Na4CeHo3S8 (R-3m) | r2SCAN shifted to the HSE06 gap (remark: 4f levels left out) | onset of direct absorption at 1 per μm 3.07 eV | computed onset above band gap 0.30 eV | onset of direct absorption at 10 per μm 5.52 eV | direct absorption at 589 nm 0.00 per μm | efficiency of an ideal solar cell 0.5 μm thick by direct absorption 3.3 %